First-principles data

At the r²SCAN level, La2Ag2O2TeS [P4mm] shows a strongest infrared line of 284 cm-1, a strongest infrared line's intensity of 2723 km/mol, a total infrared intensity of 5825 km/mol and a highest polar longitudinal frequency of 518 cm-1. According to r2SCAN+U and HSE06, tetragonal spinel manganese(II,III) oxide has a strongest infrared line of 485 cm-1, a strongest infrared line's intensity of 2524 km/mol, a total infrared intensity of 4615 km/mol and a highest polar longitudinal frequency of 705 cm-1.